RPBE ΔSCF on r2SCAN+rVV10 geometries predicts that a surface Ru atom (bonded to 9 Ru, and to C of the adsorbate; 0.1 Å above the adsorbate-free surface's top heavy atom) beside intact adsorbed 2,2,6,6-tetramethyl-3,5-heptanedione (enol) on clean Ru(0001) (surface concentration Γ = 0.63 nm⁻²) (remark: its lab check passed, but had no case like this) has a BE(Ru 3d5/2) relative to the Fermi edge with single-line experimental calibration of 279.58 eV and a Ru 3d5/2 core-level shift with respect to the substrate line of -0.42 eV.